{"formula": "TiN(100) with one Ti at 4.2 Å depth replaced by Ir", "xc": "rev-vdW-DF2", "remark": "this method missed its lab check on pure metals", "E_f(Ir_Ti) with respect to solid Ir and Ti [eV]": 6.93}
{"formula": "Mg_5 on bare Si(100)-p(2×2) featuring buckled surface dimers, no passivation", "case": "lowest form found, unreacted with the surface", "xc": "GGA-PBEsol", "remark": "the same calculation in r2SCAN+rVV10 missed its lab check; an atom lies within the surface; a cluster changed between flat and heaped in this method", "energy per atom relative to the bulk metal [eV]": -0.25, "binding energy per atom relative to free atoms (positive = bound) [eV]": 1.97, "energy required to break up into separate 3- and 2-atom clusters on the surface [eV]": 0.57}
{"formula": "single titanium adatom on suspended monolayer MoTe₂ (1H polytype) without defects", "xc": "r²SCAN+rVV10", "remark": "this method missed its lab check; at its deepest site the atom has taken the place of one Mo, which it pushed off", "−ΔE_ads at the most stable site, relative to the free atom [eV]": 4.39, "energy at the most stable site relative to bulk Ti [eV]": 0.49}
{"formula": "the reaction Pt(acac)2* + O* → Pt(acac)* + CH3C(O)2CHC(CH3)O* on Pt(111)", "case": "acac: acetylacetonate", "xc": "rev-vdW-DF2", "remark": "the saddle is only one stage's, and another may be higher; DFT didn't follow the whole path", "r(Pt···O) of the scissile bond in the transition structure [Å]": 1.99, "length of the forming C-O bond in the transition state [Å]": 1.81, "magnitude of the imaginary vibrational wavenumber at the saddle point, slab kept rigid [cm⁻¹]": 242, "q_Bader(ads) at the TS [e]": -0.43, "ZPE correction to E_a,fwd [eV]": -0.06}
{"formula": "Ti–O bond cleavage in the titanium silicate cluster model TiF₃–OSi(OH)₃ by HF with H₃O⁺ in aqueous solution", "case": "3 further explicit waters, etchant at 1 mol/L, its parts already together, a path on which the metal first binds the new group", "xc": "r²SCAN-D4/SMD//B3LYP-D4", "remark": "this method missed its lab check; includes the metal's uptake of water; the metal may hold too few waters; forms with a further bridge, which can be much lower, were left out", "ΔG_RC relative to isolated reactants (T = 25 °C) [kJ/mol]": -10.7, "ΔG‡(TS1) vs. separated reactants (Ti–F formation + H transfer, 25 °C) [kJ/mol]": 6.1, "ΔG(INT1) at 25 °C relative to separated reactants (scissile bond intact, incoming non-water ligand coordinated to the metal) [kJ/mol]": -31.4, "G(TS2) − G(separated reactants) for H transfer at 25 °C [kJ/mol]": -30.0, "Gibbs free energy of the second intermediate (bond intact, new non-water ligand on the metal) relative to the separated reactants at 25 °C [kJ/mol]": -33.5, "G(TS3, Ti-O breaking) − ΣG(isolated reactants) at 25 °C [kJ/mol]": -2.1}
{"formula": "hafnium zirconate", "sg": "Pc", "case": "Hᵢ-F_O, on the O site with 1 Hf + 2 Zr neighbours at a mean 2.11 Å, net spin 0 μB at charge +2 and 1 μB at charge +1", "xc": "HSE", "remark": "one charge is never the lowest (negative U); the pair isn't bound at some charges; from an extrapolated curve; such barriers missed their lab check, and real ones can be far lower", "classical electron capture barrier at charge +2 from the configuration coordinate diagram [eV]": 0.03, "Marcus electron-capture barrier, q = +2 [eV]": 0.05}
{"formula": "hexagonal lanthanum sesquioxide", "sg": "P-3m1", "case": "Zr_La-N_O, charge -2, at a 6-fold site of O, Cs symmetry, local vibrational mode: the only one, mainly a stretch of Zr-N", "xc": "HSE06 at r²SCAN's lattice", "remark": "its lab check passed, but had no case like this", "vibrational frequency in the harmonic approximation [cm⁻¹]": 610}
{"formula": "reaction SiH₂(SiH₃)-SiH₃ + H2O (Si-Si cleavage, aqueous, Si cluster model)", "case": "1 further explicit water, in pure water, direct path with no adduct", "xc": "ωB97M-V/SMD//B3LYP-D4", "remark": "this method missed its lab check", "ΔG_RC relative to isolated reactants (T = 25 °C) [kJ/mol]": 20.3, "free energy of the activated complex relative to the isolated reactants, Si-O bond forming as the Si-Si bond breaks with H transfer, 25 °C [kJ/mol]": 158.5, "relative free energy of the product complex (PC) at 25 °C, with the sum of the isolated reactants set to zero [kJ/mol]": -44.4}
{"formula": "amorphous In-Ga-O with In:Ga = 1:5", "case": "O atom (bonded to 3 Ga at 1.85 to 1.89 Å) (the lower in coupling of 2 such), defect-free, quenched sample 4", "xc": "HSE06 on r²SCAN geometries", "remark": "such values missed their lab check; a learned potential made the glass", "electric quadrupole coupling constant C_Q of the O-17 nucleus [MHz]": 5.59}
{"formula": "Ga–P bond oxidation in Ga(OH)₂(H₂O)-PH₂ (GaP cluster model) by aqueous H₂O₂", "case": "1 further explicit water, etchant at 1 mol/L, multistep oxidation", "xc": "ωB97M-V/SMD//B3LYP-D4", "remark": "this method missed its lab check; B3LYP-D4 and ωB97M-V disagree, so the saddle may be misplaced; probably too high, as this functional overestimates saddles with a long O-O bond; the metal has fewer neighbors than in many solids, so may react far more easily than its film; the metal may hold too few waters; ωB97M-V's barriers on metals are below measured ones", "ΔG‡ component at 25 °C from the electronic energy in vacuum [kJ/mol]": -28.8, "continuum solvation term of the activation Gibbs energy ΔG‡ at 25 °C [kJ/mol]": 78.7, "ZPE contribution to ΔG‡ at 25 °C [kJ/mol]": -0.6, "thermal enthalpy contribution to ΔG‡ at 25 °C [kJ/mol]": -3.7, "activation entropy term −TΔS‡ at 25 °C [kJ/mol]": 55.7}
{"formula": "amorphous oxide with a metal composition of In:Ga:Zn = 1:1:4", "case": "O atom (bonded to 4 Zn at 1.89 to 2.41 Å), defect-free, quenched sample 6", "xc": "r²SCAN", "remark": "such values missed their lab check; a learned potential made the glass", "electric quadrupole coupling constant C_Q of the O-17 nucleus [MHz]": 2.01, "asymmetry parameter η of the electric field gradient tensor": 0.37}
{"formula": "reaction acac* → CH3C(CH)O* + CH3CO* on Al/Ru-terminated RuAl(110)", "case": "acac: acetylacetonate", "xc": "RPBE//rev-vdW-DF2", "remark": "not checked against measurements", "reaction energy with each species adsorbed separately [eV]": -0.47}
{"formula": "MgZnSe2", "sg": "P-4m2", "case": "Gd on Mg's site, an ordered alloy", "xc": "DD-RSH-CAM", "remark": "a charge may not be stable; the carriers may be the host's own; a further charge may be stable; this method missed its lab check", "highest stable charge q [e]": 1}
{"formula": "Pd2Si", "sg": "P-62m", "case": "W migration by the interstitial mechanism", "xc": "PBEsol on r²SCAN geometries", "remark": "not checked against measurements; a lower, disordered structure isn't counted; the whole cell distorts, so it may depend on the cell's size", "migration barrier within the (001) plane [eV]": 1.98, "barrier to long-range 3D migration [eV]": 2.41, "formation energy of the highest transition state for W migration, referenced to bulk W [eV]": 4.96}
{"formula": "pre-reaction complex for the gas-phase abstraction reaction Al(C₂H₅)₃ + O → Al(CH₃CH)(C₂H₅)₂ + OH", "case": "triplet", "xc": "ωB97X-D3(BJ)", "S − S(separated reactants) at 298 K and 1 bar [J/(mol K)]": -105.1, "r_Al–O (extra reactant–reactant bond) [Å]": 1.76, "Mayer bond index of the additional Al–O bond joining the two reactants": 1.08, "total Hirshfeld charge of the reactant 1 fragment [e]": 0.31, "integrated spin density on the atoms of reactant 1": 1.05}
{"formula": "(001) surface of rutile (P42/mnm) GeO2", "case": "bare, lowest termination found", "xc": "r²SCAN+rVV10", "remark": "not checked against measurements", "γ_s [J m⁻²]": 2.57}